Calculated properties

[HISS] GaSF (Pnnm, #58), 2D slab, 1-layer: valence band maximum below the vacuum level = 9.9 eV
[mBEEF] lanthanum dititanate, (110)-oriented slab, ≈12-Å-thick layer with the outermost O substituted by Se, indices in the ordered crystal's lattice basis: valence band maximum below the vacuum level = 6.7 eV
[DFT (PBEsol)] KLiBr₂ (Cmcm, #63), (010) surface, 21.7 Å thick film: valence band maximum below the vacuum level = 6.6 eV
[DFT (PBEsol)] SrInClBr₂ (P2₁/m, #11), (010) surface, 11.8 Å thick film: valence band maximum below the vacuum level = 5.5 eV
[SCAN+rVV10] Ba₂SeTe (Pmmn, #59), (010) surface, 13.5 Å thick film: valence band maximum below the vacuum level = 4.4 eV
[HISS+SOC] ZnSnAsSb (Cc, #9), (010) surface, 8.6 Å thick film: valence band maximum below the vacuum level = 5.3 eV
[DFT (PBEsol)] Si₂CGe (Fmm2, #42), (110) surface, 9.7 Å thick film: valence band maximum below the vacuum level = 4.8 eV
[vdW-DF3-opt1] CsTlZn2Sb2 (P-3m1), (11-20) surface, 4.5 Å film: valence band maximum below the vacuum level = 3.9 eV
[TASK] CaGa2SiN4 (I-42m), (100) surface, 9.8 Å film: valence band maximum below the vacuum level = 5.3 eV
[hybrid DFT (HSE06)] NaF3 (R-3m), (11-20) surface, 5.6 Å film: valence band maximum below the vacuum level = 9.2 eV
[hybrid DFT (HSE06)] Cd₃ZnS₂Se₂ (Amm2, #38), (010) surface, 5.3 Å thick film: valence band maximum below the vacuum level = 5.4 eV
[HSE03] Cs₂MgI₄ (I4/mmm, #139), (100) surface, 8.7 Å thick film: valence band maximum below the vacuum level = 5.5 eV